Simulation summary

oxygen interstitial in a-In$_{2}$O$_{3}$, defect charge state -1, O forming 2.09, 2.10 and 2.20 Å bonds with In
functional: r2SCAN
remark: a learned potential made the glass
Bader charge of that O: -1.07 e

interstitial O in amorphous Ga-Zn oxide (Ga:Zn = 1:5), charge -1, with O bonded to Zn at 2.00 Å, Zn at 2.03 Å, Zn at 2.16 Å, Zn at 2.35 Å
functional: r2SCAN
remark: a learned potential made the glass
Bader charge of that O: -1.03 e

O interstitial defect in amorphous InGaZnO$_{4}$, cooling rate = 3 K/ps, charge -1, with O bonded to Zn at 1.98 Å, Ga at 1.98 Å, Zn at 2.01 Å
functional: r2SCAN
remark: a learned potential made the glass
Bader charge of that O: -0.99 e